Calculated properties

According to DFT (r2SCAN), the (111) surface of TiCoNiIr (Pmmm) (ending in TiCoNiIr over TiCoNiIr) has a surface energy of 2.5 J m⁻².
At the r2SCAN+rVV10 level, the (110) surface of C18H12Lu2O14 (P-1) (ending in half a plane of H2O2 over H, half a plane of H2O2 and 2 C) shows a surface energy of 0.4 J m⁻².
According to DFT (r2SCAN), the (0001) surface of Sc6WO12 (R-3) (ending in 3 O over 3 O and 3 Sc) has a surface energy of 0.9 J m⁻².
According to DFT (r2SCAN), fluorite EuF$_{2}$(1 1 0) surface (EuF$_{2}$ termination above EuF$_{2}$) has a surface energy of 0.6 J m⁻².
According to DFT (r2SCAN), CoTaP(2 1 0) surface (Pnma) (P termination above Ta) has a surface energy of 2.0 J m⁻².
According to DFT (r2SCAN), the (001) surface of Ba3Al2Sn2 (Immm) (ending in Ba over Sn) has a surface energy of 0.3 J m⁻².
At the DFT (r2SCAN) level, the (110) surface of Sc3Ag4 (I4/mmm) (ending in Sc3Ag4 over Sc3Ag4) shows a surface energy of 1.2 J m⁻².
According to DFT (r2SCAN), the (010) surface of Ti4InN (Cmcm) (ending in half a plane of Ti over TiInN) has a surface energy of 2.1 J m⁻².
According to DFT (r2SCAN), WBi$_{2}$O$_{6}$(2 0 $\bar{1}$) surface (C2/m) (O termination above O and Bi) has a surface energy of 0.5 J m⁻².
At the r2SCAN+rVV10 level, As$_{2}$Te$_{3}$O$_{11}$(0 1 0) surface (P$\bar{1}$) (O (out of AsTeO) termination above O, O, AsTe (out of AsTeO) and O) shows a surface energy of 0.5 J m⁻².
According to DFT (r2SCAN), Sn$_{2}$Pd$_{3}$Ba(10$\bar{1}$0) surface (P6mm) (half a plane of BaPd termination above Sn) has a surface energy of 0.7 J m⁻².
At the DFT (r2SCAN) level, MgSO$_{4}$(1 1 0) surface (Cmcm) (half a plane of Mg termination above O) shows a surface energy of 0.9 J m⁻².